Computed values

According to SevenNet-0 (machine-learned potential), MnFePtNi9 (space group P4mm) (+2% biaxial strain in the (110) plane, other dimensions held) has a strain energy of 12.06 meV/atom and an average of the two in-plane principal stresses (tension taken as positive) of 8.058 GPa.